DFT results

Within HSEsol, a neutral Se monovacancy (site 4 of 4) in trigonal Pt5 Se8 Te2 in P-3m1 (calculated in a cell of 45 atoms) is found to have a D(E) averaged from about 0.4 eV below to about 0.4 eV above E<sub>F</sub> of 0.246 states/eV per atom.